Simulation summary

Mg2SeS in R-3m by r2SCAN => constant-volume specific heat capacity at 298 K 0.577 J/(g K)
Bi4SnTe7 in P-3m1, at 300 K by r²SCAN+rVV10 => median velocity of phonons carrying heat along the worst-conducting direction 0.81 km s⁻¹, median τ_ph (heat carriers, lowest-κ direction) 43 ps